Computed values

PW91 run on MgCd2ZnS4(11-20) (space group P3m1), 6.0 Å thick film finished: electron affinity = 3.50 eV
PET-OMAD-S (machine-learned potential) run on Si3As4 (space group P-43m) finished: longitudinal speed of sound in a polycrystal = 5.198 km/s, transverse speed of sound in a polycrystal = 3.093 km/s, elastic Debye temperature = 368.8 K
PBE run on titanium monosilicide (TiSi) (space group Cmmm), (010)-oriented surface, 6.3 Å thick film finished: mean distance to the nearest neighbour = 2.634 Å, distance between the film's outermost nuclei = 4.177 Å, shortest distance between two atoms = 2.633 Å
LDA run on MgZn2O3 (space group Cm) finished: volume = 11.5 Å³ per atom